{"formula": "ScBr3", "sg": "R-3", "case": "at 300 K", "xc": "r²SCAN+rVV10", "lattice thermal conductivity along the a axis [W m-1 K-1]": 2.3, "lattice thermal conductivity κ_l in the b direction [W m-1 K-1]": 2.3, "lattice part of the thermal conductivity along c [W m-1 K-1]": 0.69}
{"formula": "AgCr(PO₄)₂", "sg": "P1̄", "case": "at 600 K", "xc": "r²SCAN+U", "κ_ph [W m-1 K-1]": 3.0, "isotopically pure κ_ph [W m-1 K-1]": 3.0, "phonon thermal conductivity κ_ph in grains of size 100 nm [W m-1 K-1]": 2.6, "lattice thermal diffusivity [mm²/s]": 1.0, "volumetric heat capacity at constant volume [MJ/(m³ K)]": 2.96, "heat-capacity-weighted anharmonic linewidth-to-frequency ratio in percent": 3.6}
{"formula": "BaW₂TeO₉", "sg": "P2₁", "case": "at 300 K", "xc": "r²SCAN", "lattice thermal conductivity along the a axis [W m-1 K-1]": 1.2, "lattice thermal conductivity κ_l in the b direction [W m-1 K-1]": 1.4, "lattice part of the thermal conductivity along c [W m-1 K-1]": 0.99}
{"formula": "PtP2S6", "sg": "R3", "case": "at 300 K", "xc": "r²SCAN+rVV10", "κ_ph [W m-1 K-1]": 11, "isotopically pure κ_ph [W m-1 K-1]": 11, "phonon thermal conductivity κ_ph in grains of size 100 nm [W m-1 K-1]": 4.9, "lattice thermal diffusivity [mm²/s]": 6.5, "volumetric heat capacity at constant volume [MJ/(m³ K)]": 1.68, "heat-capacity-weighted anharmonic linewidth-to-frequency ratio in percent": 0.64}